r²SCAN + spin-orbit coupling gives Sr2PaScBi4 in P2/m a VB spin splitting of 0.00 meV, a k-linear spin-splitting coefficient of the valence band of 0.00 eV Å, a conduction-band spin splitting of 0.00 meV and a k-linear conduction-band spin-splitting coefficient of 0.00 eV Å. hybrid DFT (HSE06) predicts that VSe2 in P-6m2 has a theoretical direct band gap of 0.83 eV. DFT (r2SCAN) gives Tb2MgPd2 in P4/mbm a real part ε_1 of the complex permittivity for 633 nm light of -5.2 and an ε_2 at 633 nm of 13. DFT (r2SCAN) predicts that Ta3NbC4 in Cmmm has a B_0 of 333 GPa.